Simulation summary

Task: estimate the rev-vdW-DF2//r²SCAN+rVV10 result for the reaction SiCl4(g) → SiCl3* + Cl* (dissociative adsorption) at two top atoms that surface each other across a trough (bare Si and bare Si) on otherwise H-covered Si(110) (1.25 nm² cell) (remark: not checked against measurements).
Answer: adsorption energy of the reactant before it reacts (negative values mean binding) -0.32 eV and E(product) − E(separated reactants) -2.28 eV